Calculated properties

Fe13Ge3 (Pm-3m), Bi_Fe (site 2 of 4), 1 in 26 / r2SCAN / energy of substitution: 2.8 eV
BaMgSiS4 (P21/m), Cs_Ba, 1 in 4 / vdW-DF-cx (remark: doubtful: it includes the strain energy of another functional's geometry) / energy of substitution: 2.8 eV
Sr2CaTaO6 (P21/c), Y_Ca, 1 in 4 / PBEsol / energy of substitution: -4.0 eV
Ga3AlP2Sb2 (C2), Se substituting for P, 1 in 8 / PBEsol (remark: doubtful) / energy of substitution: 0.4 eV
Mg2CdZnSe4 (I-42m), S_Se, 1 in 16 / r2SCAN / energy of substitution: -0.3 eV
VMnCoSi (F-43m), Ti_V, 1 in 8 / PBEsol / energy of substitution: -0.7 eV
NbMo2ReS8 (Pmm2), I_S (next to 1 Mo and 2 Nb), 1 in 16 / r2SCAN+D3(BJ) / energy of substitution: 0.9 eV
SmRh3C (R-3m), Hf substituting for Sm, 1 in 7 / PBEsol / energy of substitution: -1.2 eV
ordered Sn0.25Si0.25Ge0.5 (P-4m2), B_Si (site 2 of 2), 1 in 6 / HSE06 (remark: doubtful: it includes the strain energy of another functional's geometry) / energy of substitution: 1.4 eV
Cd3Zn4Se7 (R3), Hg_Cd, 1 in 6 / PBEsol / energy of substitution: 0.7 eV
LaPdGa (P31m), In_Ga, 1 in 9 / r2SCAN / energy of substitution: 0.1 eV
Sr2H3B5O11 (C2), F substituting for O (site 6 of 6), 1 in 22 / TM (remark: doubtful: it includes the strain energy of another functional's geometry) / energy of substitution: 3.8 eV